DFT results

According to DFT (r2SCAN), a (010) slab of monoclinic ordered IrGe0.5Si0.5P in Pm has an E_vac − EF of 4.89 eV.
At the r²SCAN, for the best-conducting or the mean polarisation level, monoclinic U2Mn2C3 in C2/m (remark: above a zero of ε1 at 3.47 eV that is too damped to count) shows an Epl of the lowest plasmon mode (best-conducting or average polarization) of 17.03 eV.